Calculated properties

When S6SnTi2 in C2/m is calculated with revTPSS (remark: doubtful), the mh* (harmonic average over directions) is 0.501 m_0.

We ran PBEsol+D3(BJ) on GeHgSe in P3m1 (remark: doubtful: it includes the strain energy of another functional's geometry) and found that its formation energy per atom is -0.1 eV per atom.

We ran DFT-PBEsol on hcp Cd in P63/mmc and found that its N(E) within ~0.4 eV of EF is 0.245 states/eV per atom.

When HfZr3Ag2 in P4mm is calculated with DFT-HSE06 (remark: without LO-TO splitting), the highest optical phonon frequency at Γ is 212 cm^-1.

When Ti3WAu2 in P4/mmm is calculated with PBEsol+SOC (remark: doubtful), the largest atomic spin magnetic moment is 0.677 μB.

We ran DFT-HSE06 on Ir2Ru in Cmcm (cell parameters taken from RuCu2) and found that its calculated bandgap is 0.0 eV.

We ran M08-SO on Mg2V2O7 (magnesium pyrovanadate) in C2/m and found that its calculated smallest direct gap is 7.416 eV.

When ordered YSc0.5Ga0.5N2 in Pmmm (cell parameters taken from Y2ScInN4) is calculated with DFT-HSE06, the calculated smallest direct gap is 1.424 eV.

We ran DFT-HSE06 on CrIr in Pmma and found that its N(E) within ~0.2 eV of EF is 0.627 states/eV per atom and its average vF is 4.836 10⁵ m/s.

We ran DFT-PBEsol on CoGe2IrSi2 in R-3m and found that its in-plane ρλ product is 10.61 10⁻¹⁶ Ω m², its c-axis resistivity–mean free path product is 19.88 10⁻¹⁶ Ω m², its ν_VRH is 0.399, its longitudinal wave speed cL in a polycrystal is 5.030 km s⁻¹, its polycrystalline shear wave velocity is 2.065 km s⁻¹ and its Debye temperature from elastic constants is 283.3 K.

We ran DFT-PBEsol on Zn2PN3 in Cmc21 (+2% biaxial strain in the (010) plane) and found that its strain energy Es is 9.186 meV per atom and its mean in-plane stress σ∥ (positive = tensile) is 6.972 GPa.

When W3VGeSi7 in P4mm is calculated with vdW-DF3-opt2, the formation energy per atom is -0.3 eV per atom.